First-principles data

Calculations on the reaction SiHCl3(g) → SiHCl2* + Cl* (dissociative adsorption) at two neighbouring atoms of a step's edge (bare Si and bare Si) on otherwise H-terminated 4H-SiC(000-1) with bilayer steps (lateral cell area of 2.62 nm²) with r2SCAN+rVV10 (remark: its electronic state is in doubt) yield a ZPE correction to the activation barrier, relative to the adsorbed state of -0.04 eV. With PBEsol ΔSCF on HSE06+D3(BJ) geometries, we obtain for an Al atom (bonded to 4 O at 1.74 to 1.78 Å; 6.4 Å into the amorphous Al2O3 from the interface) in a stack of amorphous Al2O3 on the (001) surface of SnO (remark: atoms' shifts narrowly missed their lab check; one small model of the interface; the frozen core made Al's shifts 12% off in test molecules) an EB − ⟨EB⟩ for Al 2p (average taken inside the amorphous Al2O3) of -0.27 eV, an Al 2p XPS shift (initial-state part, referenced to the average peak position inside the amorphous Al2O3 film) of -0.29 eV and a final-state part of the Al 2p CLS (vs. a-Al2O3 interior mean) of 0.02 eV. Calculations on [SnCl(H2O)3]⁺(aq) (disphenoidal, singlet) with ωB97M-V/SMD//B3LYP-D4 with 12 explicit outer waters yield a net IAO charge on the outer-sphere waters of 0.38 e. Calculations on the removal of one surface atom as HfF4(g) on rearranged form of bare monoclinic HfO2(001), after adsorbing 11.4 HF per nm² (1.05 nm² cell) with RPBE//r2SCAN+rVV10 (remark: not checked against measurements; a rebuilt layer, which a real surface needn't reach; an upper bound) yield a removal energy at the easiest site found, with any ligands taken from the surface of 1.11 eV. Calculations on a Zn atom (bonded to 4 O at 1.95 to 2.01 Å) in amorphous multicomponent oxide with In, Ga and Zn cations in a mole ratio of 1:1:2 (quenched sample no. 3, free of defects) with HSE06 on r2SCAN geometries (remark: such values missed their lab check; a learned potential made the glass) yield a C_Q(⁶⁷Zn) of 14.4 MHz. With r2SCAN, we obtain for trigonal SiO2 in P3121, no. 152 (α-quartz structure, uniaxial tension along [10-10], all other stress components relaxed) a lateral strain ε_lat parallel to [-12-10] at 1% axial extension of -0.2 %, a lateral strain ε_lat parallel to [-12-10] at 2.5% axial extension of -0.4 %, a lateral strain ε_lat parallel to [-12-10] at 5% axial extension of -0.8 %, a lateral strain ε_lat parallel to [-12-10] at 7.5% axial extension of -1.1 %, a lateral strain ε_lat parallel to [-12-10] at 8.8% axial extension of -1.3 % and a lateral strain ε_lat parallel to [-12-10] at 10% axial extension of -1.6 %. With LDA on r2SCAN+rVV10 geometries, we obtain for an MFM capacitor at 0 V (ferroelectric: Pca21 ZrO2 (001), both electrodes: Si-terminated CoSi2 (001)) (8-cation-plane slab, CoSi2 in the fluorite structure epitaxially strained to the slab, atomically abrupt contacts, no domain walls, zero of polarization at cubic fluorite) (remark: the same calculation in r2SCAN+rVV10 missed its lab check; includes any change in the interface's bonding) a switching-induced shift of the electron injection barrier (P away from minus toward the electrode) of 0.01 eV. With ωB97X-D3(BJ), we obtain for gaseous Fe(C2Me2)(CO)3⁻ (doublet, anion of: (2-butyne)tricarbonyliron) a Hirshfeld atomic charge of Fe of -0.09 e, a Hirshfeld charge on the 2-butyne ligand of -0.32 e, a least positive Hirshfeld partial charge among the CO ligands of -0.21 e, a most positive Hirshfeld charge on a single CO ligand of -0.17 e, a Hirshfeld spin density on Fe of 0.99 and a Hirshfeld spin population on the 2-butyne ligand of 0.06. Calculations on the As_W defect in tungstenite (WS2) in P63/mmc, no. 194 with HSE06 (remark: this method missed its lab check on levels) yield an E_ZPL (electron capture, initial charge 0) of 1.25 eV, a lattice relaxation energy for electron capture by the 0 charge state of 0.03 eV, an emission peak energy for radiative electron capture in charge state 0 of 1.22 eV and a free-to-bound emission linewidth at 300 K (electron capture in charge state 0) of 0.09 eV. With CCSD(T)//ωB97X-D3(BJ), we obtain for the gas-phase dissociative electron attachment e⁻ + SiHMe(OEt) → SiMe(OEt) + H⁻ (remark: not checked against measurements) a 0 K thermochemical threshold energy of 1.52 eV. Calculations on the fourth transition state in the aqueous cleavage of the Si-N bond of Si(NH2)3-N(CH3)SiH3 (a cluster model of SiCN) by H3PO4 (3 further explicit waters, etchant at 1 mol/L, associative path; at this point: Si-N breaks) with B3LYP-D4/C-PCM yield a silicon–nitrogen separation along the bond to the leaving group of 2.985 Å and a magnitude of the imaginary wavenumber of 54 1/cm. With r2SCAN+rVV10, we obtain for Si-doped monoclinic HfO2 (P21/c) with 6.25% of cation sites doped and uncompensated O vacancies on 1.56% of O sites (fully relaxed Hf30Si2O63 supercell, one special quasi-random structure) a mean qB(Si) of 2.63 e, a mean qB(Hf) of 2.72 e and a mean qB(O) of -1.38 e. Calculations on the Sb_Ga defect in monoclinic ZnGaInO4 in P2/m, no. 10 (Ga and Zn ordered in rows, charge +1, spin 1/2, about Cs symmetry, nucleus: Ga with 4 O at 1.87 to 1.91 Å, 3.28 Å from the atom with the most spin) with DD-PBE0 on HSE06 geometries (remark: this charge is never the stable one; the isotropic part lacks core polarization) yield a Fermi contact term for ⁶⁹Ga of 42.1 MHz and an axial hyperfine coupling constant b of ⁶⁹Ga (with A∥ = a + 2b) of 1.32 MHz. With rev-vdW-DF2, we obtain for Sc(MeCp)2 adsorbed on Sc/Si-terminated ScSi(010) (axes c < a < b) a nearest-neighbour Sc_ads–Si_surf distance of 2.79 Å, a nearest-neighbour distance from adsorbate Sc to surface Sc of 3.51 Å, a nearest-neighbour C_ads–Sc_surf distance of 2.56 Å, a nearest-neighbour H_ads–Sc_surf distance of 2.17 Å, a longest scandium-carbon bond length in the adsorbate of 2.54 Å and a largest C-C bond length inside the adsorbate of 1.50 Å. With rev-vdW-DF2, we obtain for the TiF4 adsorbate on the Si/Ti-terminated Ti5Si3(0001) facet (remark: the program warned about an electronic state) a ΔE_ZPE upon adsorption of 0.01 eV, a total net Bader charge summed over the adsorbate atoms of -1.05 e, a work-function difference between the surface with and without the adsorbate, one adsorbate per 1.44 nm² of 0.12 eV and a highest harmonic vibrational frequency of the adsorbate of 696 1/cm. Calculations on wurtzite Zn0.67Mg0.33O doped with Sc (4.17% of cation sites), charge-compensated by cation vacancies (2.08% of cation sites) (zero stress, one Zn29Mg16Sc2O48 special quasirandom structure (SQS), single-domain) with LDA (remark: not checked against measurements; functionals disagree widely) yield a piezoelectric tensor component e33 of 1.87 C m⁻². Calculations on the elementary step SiClI2* + * → SiI2* + Cl* on CoSi2(111) with Si termination with harmonic transition-state theory on optB88-vdW//rev-vdW-DF2 (remark: the same calculation in rev-vdW-DF2 missed its lab check on barriers) yield a log10 kf(200 °C) in s⁻¹ of 9.5, a log10 kf(300 °C) in s⁻¹ of 10.0, a log10 kf(400 °C) in s⁻¹ of 10.4 and a log10 of the site-normalized backward rate constant in s⁻¹ at unit coverages, 300 °C of 10.3. Calculations on an excess Au atom in non-crystalline Ta36Si14N50 (relaxation started from the biggest holes in the network, averaged over sites) with PBEsol on r2SCAN geometries (remark: the same calculation in r2SCAN missed its lab check; a learned potential made the glass; the glass settled further at some sites; other atoms move most in some hops; single hops understate the barrier to diffusion) yield a minimum single-hop barrier of 1.24 eV and a saddle-point energy of the lowest-barrier hop relative to bulk Au of 2.15 eV. Calculations on L12 AgPt3 in Pm-3m, no. 221 (monocrystalline with (111) top facet, current flow along [10-1], zero surface specularity) with r2SCAN + a Boltzmann size-effect model (remark: not checked against measurements; its bulk resistivity comes from a calculation that missed its lab check) yield a thin-film resistivity at 295 K and 5 nm thickness of 14.1 micro-ohm cm, a thin-film resistivity at 295 K and 10 nm thickness of 11.9 micro-ohm cm and a thin-film resistivity at 295 K and 20 nm thickness of 10.6 micro-ohm cm. With RPBE//rev-vdW-DF2, we obtain for Mo(CO)2(a) → Mo(CO)(a) + CO(a) on the molybdenum (111) surface (remark: this method puts whole depositions too far uphill) a reaction energy E_rxn, non-interacting separate adsorbates of 0.05 eV. Calculations on orthorhombic Ba2NaO in Cmme, no. 67 (r²SCAN geometry, a < c < b setting) with PBEsol + Boltzmann transport with a constant mean free path (remark: the same calculation in r2SCAN missed its lab check; without dispersion, so weakly bound layers or chains may lie too far apart) yield an apparent carrier conc. n_Hall at 295 K (from magnitude of avg. RH) of 2.45 ×10²² cm⁻³ and a ratio of Hall mobility to mean free path (in nm) at 295 K of 0.639 cm²/Vs. With r2SCAN+rVV10//rev-vdW-DF2, we obtain for the reaction CCHCHCHC* + O* → CCHCCHC* + OH* on the Co(0001) surface (remark: not checked against measurements; its magnetic state may differ from rev-vdW-DF2's) a reaction energy E_rxn, non-interacting separate adsorbates of 0.85 eV. With r2SCAN+rVV10, we obtain for wurtzite AlN doped with 4.17% B on the cation sites ((0001) film, εxx = εyy = 0%, single SQS cell (Al46B2N48)) a mass per unit volume of 3.294 g/cm^3, an effective polar phonon frequency for E ⊥ c of 674 1/cm and an ω_eff,∥ of the polar phonons (∥ c) of 625 1/cm. With LC-ωPBE-D3(BJ)/SMD//B3LYP-D4 with no outer waters and a literature proton hydration energy, we obtain for the acid dissociation [SbF(OH)2(H2O)] ⇌ [SbF(OH)3]⁻ + H⁺ in water (remark: the same calculation in ωB97M-V/SMD missed its lab check; the method's mean absolute error on like measurements is 4.1 log units) an acid dissociation constant (pKa) at 25 °C of 10.9. With HSE06 on r2SCAN geometries, we obtain for an O atom (bonded to 2 In and 1 Zn; to 3 In and 1 Zn without the defect; 3.00 Å from the defect) at an O vacancy holding one H (charge +1; as H on metal; the missing O was bonded to 3 In and 1 Zn; nearest metals Zn at 1.8 Å, In at 2.1 Å, In at 2.3 Å, In at 2.6 Å and In at 3.4 Å) in non-crystalline In-Zn oxide of metal composition In:Zn = 2:1 (remark: such values missed their lab check; a learned potential made the glass; the sign means little, as η is near 1) a ¹⁷O quadrupolar coupling constant C_Q of 1.31 MHz. Calculations on the reaction Y* + 3 F* + SiI4(g) → Y vacancy + YF2I(g) + SiFI3(g) at a top Y atom (originally bonded to 8 F) on (010)-oriented YF3 surface (A = 1.66 nm² per surface cell) with RPBE//r2SCAN+rVV10 (remark: r2SCAN+rVV10 missed its lab check on which materials etch) yield an overall reaction energy, normalised to the number of atoms removed of 3.11 eV. With LDA, we obtain for 6.25 cat% La-doped polar orthorhombic ZrO2 (Pca21) with charge-compensating vacancies on 1.56% of the oxygen sites and dopants sequentially filling neighboring cation layers perpendicular to the c axis (σ = 0, Zr30La2O63 cell, uniform +P → tetragonal → −P switching) (remark: not checked against measurements) a polarization switching barrier of 43.1 meV per formula unit, an energy offset of the reversed-polarization state from the starting state, without dopant migration of 36.9 meV per formula unit and a Ps along c (ΔP/2) of 53.1 μC cm⁻². With transition-state theory on rev-vdW-DF2//r2SCAN+rVV10, we obtain for the reaction AlEt3 → C6H14Al* + H* (by C-H scission; AlEt3 = triethylaluminium) at a full inhibitor layer of (dimethylamino)trimethylsilane (bound by SiMe3(NMe2) → SiC5H14N* + ½ H2; 2.0 per nm²) on clean W(110) surface (cell footprint 1.48 nm², gas pressure set to 10 Pa) (remark: not checked against measurements; from a constrained structure, not a true saddle; the top may be a constrained point on the way into the layer; with estimated vibrations) an Arrhenius activation energy at 250 °C, relative to the adsorbed state of 0.86 eV, a log10(k/s⁻¹) from the adsorbed state at 250 °C of 3.8, a log10 of the backward rate constant (s⁻¹) at 250 °C of 2.7 and a log10 of the reactive sticking probability at 250 °C of -9.2. With r2SCAN+rVV10, we obtain for the reaction HF(g) → HF(surface, split or whole) on fluorinated wurtzite-type ZnO(10-10) (restructured, F-bearing) after a surface HF uptake of 4.5 molecules/nm² (A = 1.34 nm² per surface cell) (remark: not checked against measurements; a rebuilt layer, which a real surface needn't reach) an avg. reaction energy, zero to current coverage of -1.32 eV and a mean energy change of the reaction on going from 3.0 nm⁻² to this coverage of -1.24 eV. With ωB97M-V//ωB97X-D3(BJ), we obtain for the Mo(O2CH)2 + O2CH dissociation channel of the isolated Mo(O2CH)3 molecule (remark: not checked against measurements) a D_0 of 4.23 eV. With r2SCAN+rVV10, we obtain for the removal of one surface atom as Cu(g) on Cu(100) slab, initially bare, with H surface coverage of 3.9 atoms per square nanometre (A = 1.01 nm² per surface cell) (remark: not checked against measurements; an upper bound) a removal energy at the easiest site found, with any ligands taken from the surface of 4.41 eV. With RPBE + defect scattering theory, we obtain for the Al_Ni defect in cubic NiSi2 in Fm-3m, no. 225 (remark: not checked against measurements; the real crystal may never be dilute in its defects) a dρ_0/dc (c → 0) of 8.61 μΩ cm per at.%.